Simulation summary

Within r2SCAN+U + SOC, Li2 Ni1 O3 in C2/m is found to have a relaxation-time-normalized electrical conductivity of the undoped crystal along its most conductive axis at 900 K of 0.00086 ×10¹⁸ per Ω m s, a second-highest principal conductivity over scattering time at 900 K without doping of 0.00040 ×10¹⁸ per Ω m s and an undoped σ/τ along the least conducting axis at 900 K of 0.00030 ×10¹⁸ per Ω m s.